{"compound": "La₃Mg₄Sb₅O₂₁", "space_group": "No. 5", "system": "(301) surface plane", "method": "r2SCAN", "remark": "may be polar", "surface energy [J/m2]": 1.41}
{"compound": "Co₃Ni₄Cu", "space_group": "No. 166", "system": "(011̄8) surface plane", "method": "r2SCAN", "surface energy [J/m2]": 2.14}
{"compound": "GeTc₂O₆", "space_group": "No. 136", "system": "(110) surface plane", "method": "r2SCAN", "surface energy [J/m2]": 1.33}
{"compound": "NaCr2W2OF11", "space_group": "C2", "system": "(101) surface", "method": "r2SCAN+U", "surface energy [J/m2]": 0.88}
{"compound": "W₂Al₄Si", "space_group": "No. 12", "system": "(112) surface plane", "method": "r2SCAN", "surface energy [J/m2]": 1.84}
{"compound": "YbSc₂S₄", "space_group": "No. 62", "system": "(203) surface plane", "method": "r2SCAN", "surface energy [J/m2]": 0.84}
{"compound": "Ca₂Co₃RuGa₃Ge", "space_group": "No. 25", "system": "(103) surface plane", "method": "r2SCAN", "surface energy [J/m2]": 1.16}
{"compound": "MnCo", "space_group": "No. 74", "system": "(112) surface plane", "method": "r2SCAN", "surface energy [J/m2]": 2.18}